{"compound": "pair of neutral Rb and Sb atoms in vacuum", "system": "lowest electronic state found, the interaction energy over the bare nuclei's repulsion", "method": "scalar-relativistic r2SCAN", "remark": "not checked against measurements", "screening function of the repulsive pair potential at 1.3 Å": 0.00361, "screening function of the repulsive pair potential at 1.4 Å": 0.00270, "screening function of the repulsive pair potential at 1.5 Å": 0.00201, "screening function of the repulsive pair potential at 1.6 Å": 0.00149, "screening function of the repulsive pair potential at 1.8 Å": 0.000815, "screening function of the repulsive pair potential at 2 Å": 0.000444}
{"compound": "an isolated pair of neutral He and Tc atoms", "system": "lowest electronic state found, the interaction energy over the bare nuclei's repulsion", "method": "scalar-relativistic r2SCAN", "remark": "not checked against measurements; r2SCAN's free Tc atom has a configuration that isn't the lowest in CCSD(T)", "screening function of the repulsive pair potential at 0.6 Å": 0.0572, "screening function of the repulsive pair potential at 0.7 Å": 0.0396, "screening function of the repulsive pair potential at 0.8 Å": 0.0278, "screening function of the repulsive pair potential at 0.9 Å": 0.0196, "screening function of the repulsive pair potential at 1 Å": 0.0137, "screening function of the repulsive pair potential at 1.1 Å": 0.00950}